With r2SCAN+rVV10, we obtain for rhombohedral K4Y3BiSe8 (potassium yttrium bismuth selenide) in R-3m, No. 166 a mean net atomic charge of K from Bader analysis of 0.80 e, a mean net atomic charge of Y from Bader analysis of 1.98 e, a mean net atomic charge of Bi from Bader analysis of 1.21 e and a mean net atomic charge of Se from Bader analysis of -1.29 e.